Simulation summary

Co2MnSn (Fm-3m) by DFT (LDA) -> net magnetic moment 1.25 μB/atom; vs observed: saturation moment per atom = 1.27 μB
trigonal Sr3SeTe2 (#164) by hybrid DFT (HSE06) -> computed band gap 2.51 eV